{"compound": "4H polytype of SiC (P6₃mc) with indium substituted for 2.08% of its carbon atoms (1.0×10²¹ dopants per cm³)", "system": "neutral impurity under periodic boundary conditions, hexagonal-layer site surrounded by 4 Si, site-symmetry group 3m, cell held at the undoped r2SCAN lattice, without spin-orbit coupling", "method": "TASK on r2SCAN geometries", "remark": "not checked against measurements; another form is close in energy, and other methods may prefer it", "calculated mean energy of the second-lowest minority-spin impurity band in the gap (above the valence band edge) [eV]": 1.88, "calculated bottom of the second-lowest minority-spin impurity band in the gap (above the valence band edge) [eV]": 1.77, "calculated top of the second-lowest minority-spin impurity band in the gap (above the valence band edge) [eV]": 1.96, "filling of the second-lowest minority-spin impurity band in the gap [%]": 50, "share on In of the second-lowest minority-spin impurity band in the gap [%]": 32, "projection of the second-lowest minority-spin in-gap impurity band onto the atoms adjacent to In [%]": 25}
{"compound": "Al-doped 3C-SiC (F-43m, 7.6×10²⁰ cm⁻³, 1.56% of C sites substituted)", "system": "non-SOC calculation, ordered array of neutral impurities, host at its undoped r2SCAN lattice constants", "method": "TASK on r2SCAN geometries", "remark": "not checked against measurements", "calculated mean energy of the second-lowest minority-spin impurity band in the gap (above the valence band edge) [eV]": 1.56, "calculated bottom of the second-lowest minority-spin impurity band in the gap (above the valence band edge) [eV]": 1.42, "calculated top of the second-lowest minority-spin impurity band in the gap (above the valence band edge) [eV]": 1.71, "filling of the second-lowest minority-spin impurity band in the gap [%]": 52, "share on Al of the second-lowest minority-spin impurity band in the gap [%]": 20, "projection of the second-lowest minority-spin in-gap impurity band onto the atoms adjacent to Al [%]": 30}
{"compound": "Al-doped 3C-SiC (F-43m) with 3.12% of the C sites substituted (1.5×10²¹ cm⁻³)", "system": "non-SOC calculation, ordered array of neutral impurities, host at its undoped r2SCAN lattice constants", "method": "TASK on r2SCAN geometries", "remark": "not checked against measurements; the valence band edge is ill-defined", "calculated mean energy of the second-lowest minority-spin impurity band in the gap (above the valence band edge) [eV]": 1.43, "calculated bottom of the second-lowest minority-spin impurity band in the gap (above the valence band edge) [eV]": 1.32, "calculated top of the second-lowest minority-spin impurity band in the gap (above the valence band edge) [eV]": 1.61, "filling of the second-lowest minority-spin impurity band in the gap [%]": 52, "share on Al of the second-lowest minority-spin impurity band in the gap [%]": 20, "projection of the second-lowest minority-spin in-gap impurity band onto the atoms adjacent to Al [%]": 30}
{"compound": "Al-doped 3C-SiC (F-43m) with 3.7% of the C sites substituted (1.8×10²¹ cm⁻³)", "system": "non-SOC calculation, ordered array of neutral impurities, host at its undoped r2SCAN lattice constants", "method": "LAK on r2SCAN geometries", "remark": "not checked against measurements; the valence band edge is ill-defined", "calculated mean energy of the second-lowest minority-spin impurity band in the gap (above the valence band edge) [eV]": 1.62, "calculated bottom of the second-lowest minority-spin impurity band in the gap (above the valence band edge) [eV]": 1.31, "calculated top of the second-lowest minority-spin impurity band in the gap (above the valence band edge) [eV]": 1.94, "filling of the second-lowest minority-spin impurity band in the gap [%]": 53, "share on Al of the second-lowest minority-spin impurity band in the gap [%]": 21, "projection of the second-lowest minority-spin in-gap impurity band onto the atoms adjacent to Al [%]": 31}
{"compound": "GaN:Ge (P63mc, [Ge] = 1.2×10²¹ cm⁻³, 2.78% of N sites)", "system": "non-SOC calculation, ordered array of neutral impurities, host at its undoped r2SCAN lattice constants", "method": "TASK on r2SCAN geometries", "remark": "not checked against measurements; the valence band edge is ill-defined", "calculated mean energy of the second-lowest minority-spin impurity band in the gap (above the valence band edge) [eV]": 1.09, "calculated bottom of the second-lowest minority-spin impurity band in the gap (above the valence band edge) [eV]": 0.87, "calculated top of the second-lowest minority-spin impurity band in the gap (above the valence band edge) [eV]": 1.62, "filling of the second-lowest minority-spin impurity band in the gap [%]": 87, "share on Ge of the second-lowest minority-spin impurity band in the gap [%]": 31, "projection of the second-lowest minority-spin in-gap impurity band onto the atoms adjacent to Ge [%]": 26}
{"compound": "GaN:Si (P63mc, [Si] = 2.7×10²¹ cm⁻³, 6.25% of N sites)", "system": "non-SOC calculation, ordered array of neutral impurities, host at its undoped r2SCAN lattice constants", "method": "TASK on r2SCAN geometries", "remark": "not checked against measurements; the valence band edge is ill-defined", "calculated mean energy of the second-lowest minority-spin impurity band in the gap (above the valence band edge) [eV]": 1.00, "calculated bottom of the second-lowest minority-spin impurity band in the gap (above the valence band edge) [eV]": 0.74, "calculated top of the second-lowest minority-spin impurity band in the gap (above the valence band edge) [eV]": 2.21, "filling of the second-lowest minority-spin impurity band in the gap [%]": 83, "share on Si of the second-lowest minority-spin impurity band in the gap [%]": 24, "projection of the second-lowest minority-spin in-gap impurity band onto the atoms adjacent to Si [%]": 30}
{"compound": "4H polytype of SiC (P6₃mc) with indium substituted for 6.25% of its carbon atoms (3.0×10²¹ dopants per cm³)", "system": "neutral impurity under periodic boundary conditions, hexagonal-layer site surrounded by 4 Si, site-symmetry group 3m, cell held at the undoped r2SCAN lattice, without spin-orbit coupling", "method": "LAK on r2SCAN geometries", "remark": "not checked against measurements; another form is close in energy, and other methods may prefer it", "calculated mean energy of the second-lowest minority-spin impurity band in the gap (above the valence band edge) [eV]": 1.85, "calculated bottom of the second-lowest minority-spin impurity band in the gap (above the valence band edge) [eV]": 1.43, "calculated top of the second-lowest minority-spin impurity band in the gap (above the valence band edge) [eV]": 2.15, "filling of the second-lowest minority-spin impurity band in the gap [%]": 100, "share on In of the second-lowest minority-spin impurity band in the gap [%]": 32, "projection of the second-lowest minority-spin in-gap impurity band onto the atoms adjacent to In [%]": 26}
{"compound": "Ga-doped 3C-SiC (F-43m) with 6.25% of the C sites substituted (3.0×10²¹ cm⁻³)", "system": "non-SOC calculation, ordered array of neutral impurities, host at its undoped r2SCAN lattice constants", "method": "LAK on r2SCAN geometries", "remark": "not checked against measurements; its carriers are neither clearly free nor bound; the valence band edge is ill-defined", "calculated mean energy of the second-lowest minority-spin impurity band in the gap (above the valence band edge) [eV]": 1.16, "calculated bottom of the second-lowest minority-spin impurity band in the gap (above the valence band edge) [eV]": 0.80, "calculated top of the second-lowest minority-spin impurity band in the gap (above the valence band edge) [eV]": 1.53, "filling of the second-lowest minority-spin impurity band in the gap [%]": 63, "share on Ga of the second-lowest minority-spin impurity band in the gap [%]": 30, "projection of the second-lowest minority-spin in-gap impurity band onto the atoms adjacent to Ga [%]": 26}
{"compound": "4H polytype of SiC (P6₃mc) with aluminum substituted for 2.78% of its carbon atoms (1.3×10²¹ dopants per cm³)", "system": "neutral dopant in a periodic supercell, quasi-cubic site with 4 Si neighbors, undoped r2SCAN lattice parameters, 3m site symmetry, without SOC", "method": "DFT-r2SCAN", "remark": "not checked against measurements; another form is close in energy, and other methods may prefer it", "calculated mean energy of the second-lowest minority-spin impurity band in the gap (above the valence band edge) [eV]": 1.34, "calculated bottom of the second-lowest minority-spin impurity band in the gap (above the valence band edge) [eV]": 1.03, "calculated top of the second-lowest minority-spin impurity band in the gap (above the valence band edge) [eV]": 1.96, "filling of the second-lowest minority-spin impurity band in the gap [%]": 81, "share on Al of the second-lowest minority-spin impurity band in the gap [%]": 21, "projection of the second-lowest minority-spin in-gap impurity band onto the atoms adjacent to Al [%]": 31}
{"compound": "4H-SiC (P63mc) with In on 2.78% of the C sites (1.3×10²¹ cm⁻³)", "system": "periodic array of neutral dopants, site beside 4 Si (hexagonal), at the undoped r2SCAN lattice, site symmetry 3m, no spin-orbit coupling", "method": "TASK on r2SCAN geometries", "remark": "not checked against measurements; another form is close in energy, and other methods may prefer it", "calculated mean energy of the second-lowest minority-spin impurity band in the gap (above the valence band edge) [eV]": 1.73, "calculated bottom of the second-lowest minority-spin impurity band in the gap (above the valence band edge) [eV]": 1.40, "calculated top of the second-lowest minority-spin impurity band in the gap (above the valence band edge) [eV]": 2.51, "filling of the second-lowest minority-spin impurity band in the gap [%]": 81, "share on In of the second-lowest minority-spin impurity band in the gap [%]": 33, "projection of the second-lowest minority-spin in-gap impurity band onto the atoms adjacent to In [%]": 27}
{"compound": "N-doped 4H-SiC (P6₃mc, 1.56% of Si sites substituted, 7.6×10²⁰ cm⁻³)", "system": "neutral dopant in a periodic supercell, quasi-cubic site with 4 C neighbors, undoped r2SCAN lattice parameters, Cs site symmetry, without SOC", "method": "LAK on r2SCAN geometries", "remark": "not checked against measurements; another form is close in energy, and other methods may prefer it; the valence band edge is ill-defined", "calculated mean energy of the second-lowest minority-spin impurity band in the gap (above the valence band edge) [eV]": 2.32, "calculated bottom of the second-lowest minority-spin impurity band in the gap (above the valence band edge) [eV]": 2.10, "calculated top of the second-lowest minority-spin impurity band in the gap (above the valence band edge) [eV]": 2.42, "filling of the second-lowest minority-spin impurity band in the gap [%]": 0.0, "share on N of the second-lowest minority-spin impurity band in the gap [%]": 26, "projection of the second-lowest minority-spin in-gap impurity band onto the atoms adjacent to N [%]": 33}
{"compound": "In-doped 3C-SiC (F-43m, 7.6×10²⁰ cm⁻³, 1.56% of C sites substituted)", "system": "non-SOC calculation, ordered array of neutral impurities, host at its undoped r2SCAN lattice constants", "method": "LAK on r2SCAN geometries", "remark": "not checked against measurements", "calculated mean energy of the second-lowest minority-spin impurity band in the gap (above the valence band edge) [eV]": 1.90, "calculated bottom of the second-lowest minority-spin impurity band in the gap (above the valence band edge) [eV]": 1.76, "calculated top of the second-lowest minority-spin impurity band in the gap (above the valence band edge) [eV]": 2.07, "filling of the second-lowest minority-spin impurity band in the gap [%]": 52, "share on In of the second-lowest minority-spin impurity band in the gap [%]": 31, "projection of the second-lowest minority-spin in-gap impurity band onto the atoms adjacent to In [%]": 26}
{"compound": "4H polytype of SiC (P6₃mc) with bismuth substituted for 2.78% of its carbon atoms (1.3×10²¹ dopants per cm³)", "system": "neutral impurity under periodic boundary conditions, hexagonal-layer site surrounded by 4 Si, site-symmetry group 3m, cell held at the undoped r2SCAN lattice, without spin-orbit coupling", "method": "TASK on r2SCAN geometries", "remark": "not checked against measurements; another form is close in energy, and other methods may prefer it; the valence band edge is ill-defined", "calculated mean energy of the second-lowest minority-spin impurity band in the gap (above the valence band edge) [eV]": 0.71, "calculated bottom of the second-lowest minority-spin impurity band in the gap (above the valence band edge) [eV]": 0.32, "calculated top of the second-lowest minority-spin impurity band in the gap (above the valence band edge) [eV]": 1.02, "filling of the second-lowest minority-spin impurity band in the gap [%]": 100, "share on Bi of the second-lowest minority-spin impurity band in the gap [%]": 32, "projection of the second-lowest minority-spin in-gap impurity band onto the atoms adjacent to Bi [%]": 14}
{"compound": "In-doped 3C-SiC (F-43m) with 3.12% of the C sites substituted (1.5×10²¹ cm⁻³)", "system": "non-SOC calculation, ordered array of neutral impurities, host at its undoped r2SCAN lattice constants", "method": "LAK on r2SCAN geometries", "remark": "not checked against measurements", "calculated mean energy of the second-lowest minority-spin impurity band in the gap (above the valence band edge) [eV]": 2.05, "calculated bottom of the second-lowest minority-spin impurity band in the gap (above the valence band edge) [eV]": 1.94, "calculated top of the second-lowest minority-spin impurity band in the gap (above the valence band edge) [eV]": 2.28, "filling of the second-lowest minority-spin impurity band in the gap [%]": 51, "share on In of the second-lowest minority-spin impurity band in the gap [%]": 31, "projection of the second-lowest minority-spin in-gap impurity band onto the atoms adjacent to In [%]": 26}
{"compound": "3C-SiC (F-43m) with Ga on 3.12% of the C sites (1.5×10²¹ cm⁻³)", "system": "periodic array of neutral dopants, at the undoped r2SCAN lattice, no spin-orbit coupling", "method": "DFT-r2SCAN", "remark": "not checked against measurements; the valence band edge is ill-defined", "calculated mean energy of the second-lowest minority-spin impurity band in the gap (above the valence band edge) [eV]": 1.12, "calculated bottom of the second-lowest minority-spin impurity band in the gap (above the valence band edge) [eV]": 1.00, "calculated top of the second-lowest minority-spin impurity band in the gap (above the valence band edge) [eV]": 1.31, "filling of the second-lowest minority-spin impurity band in the gap [%]": 52, "share on Ga of the second-lowest minority-spin impurity band in the gap [%]": 30, "projection of the second-lowest minority-spin in-gap impurity band onto the atoms adjacent to Ga [%]": 24}
{"compound": "heavily Ge-doped GaN (P6₃mc) at a doping level of 9.2×10²⁰ cm⁻³ (2.08% of N replaced)", "system": "non-SOC calculation, ordered array of neutral impurities, host at its undoped r2SCAN lattice constants", "method": "LAK on r2SCAN geometries", "remark": "not checked against measurements; the valence band edge is ill-defined", "calculated mean energy of the second-lowest minority-spin impurity band in the gap (above the valence band edge) [eV]": 1.17, "calculated bottom of the second-lowest minority-spin impurity band in the gap (above the valence band edge) [eV]": 1.09, "calculated top of the second-lowest minority-spin impurity band in the gap (above the valence band edge) [eV]": 1.24, "filling of the second-lowest minority-spin impurity band in the gap [%]": 50, "share on Ge of the second-lowest minority-spin impurity band in the gap [%]": 31, "projection of the second-lowest minority-spin in-gap impurity band onto the atoms adjacent to Ge [%]": 26}